First-principles data

Hg3ZnSe2Te2 in Pmm2
functional: DFT (PBEsol)
remark: without LO-TO splitting
highest-frequency Γ mode without LO–TO splitting: 183 1/cm